First-principles data

ordered In₀.₅Ga₀.₅F₂ (space group Pnma, No. 62) | r2SCAN | density 4.81 g/cm³ | cohesive energy 4.01 eV/atom
Li₃Ca₂AlAs₂Se₂ (space group P2/m, No. 10) | r2SCAN+rVV10 | density 3.47 g/cm³ | energy above competing phases -9 meV/atom | cohesive energy 3.87 eV/atom
Y₁₂Hf₁₅N₂₈ (space group R3̄m, No. 166) | PBEsol | density 9.96 g/cm³ | energy above competing phases 25 meV/atom | states at Fermi level 0.19 per eV per atom
tetragonal As₂O₅ | r2SCAN+rVV10 | density 4.49 g/cm³ | energy above competing phases -153 meV/atom | cohesive energy 4.17 eV/atom; vs experimental value: As2O5 (P212121): cohesive energy 4.0329 eV per atom (0 K); As2O5 (phase not stated): density 4.32 g/cm³ (described as amorphous powder)
Al7VO12 (space group R3) | r2SCAN+U | density 4.11 g/cm³ | energy above competing phases 20 meV/atom
Ca₅Pt₃ (space group P6₃/mcm, No. 193) | r2SCAN | density 6.54 g/cm³ | energy above competing phases 21 meV/atom | cohesive energy 4.29 eV/atom | states at Fermi level 0.27 per eV per atom
ZnInGeN3 (space group P21) | r2SCAN | density 6.43 g/cm³ | energy above competing phases 35 meV/atom | cohesive energy 3.91 eV/atom
RhPt₂Cu (space group R3̄m, No. 166) | r2SCAN | density 16.41 g/cm³ | energy above competing phases 34 meV/atom | cohesive energy 5.26 eV/atom | states at Fermi level 1.19 per eV per atom
NH₄CuF₃ (space group I4/mcm, No. 140) | r2SCAN | density 3.42 g/cm³ | cohesive energy 3.54 eV/atom | states at Fermi level 0.105 per eV per atom
La9C48O8 (space group R-3m) | r2SCAN+rVV10 | density 4.17 g/cm³ | energy above competing phases 37 meV/atom | cohesive energy 7.42 eV/atom | states at Fermi level 0.29 per eV per atom
TlAlAs2 (space group P-4m2) | r2SCAN+rVV10 | density 6.07 g/cm³ | energy above competing phases 81 meV/atom | cohesive energy 3.29 eV/atom
Hg₂HfBr₆ (space group P1̄, No. 2) | r2SCAN+rVV10 | density 6.45 g/cm³ | energy above competing phases 28 meV/atom | cohesive energy 2.96 eV/atom